DFT-r2SCAN run on InAlP2 (space group P-4m2), interstitial C (remark: the spin is unsure; a lower state may be missing) finished: number of unpaired electrons in the +2 charge state = 0.0, number of unpaired electrons in the +1 charge state = 1, number of unpaired electrons in the -1 charge state = 1, local magnetic moment on the C atom in charge state +1, within its PAW sphere = 0.32 μB, local magnetic moment on the C atom in charge state -1, within its PAW sphere = 0.34 μB